{"formula": "defect complex of an oxygen vacancy and an added hydrogen atom near the a-HfO2/a-SiO2 heterointerface", "case": "at a depth of 5.5 Å in amorphous SiO2 from interface 1", "xc": "HISS", "remark": "one site in one model; the passivant doesn't stay bonded at the defect; the same calculation in HSE06 missed its lab check", "thermodynamic transition level ε(+3/+1) relative to the valence band maximum of amorphous HfO2 [eV]": 1.15}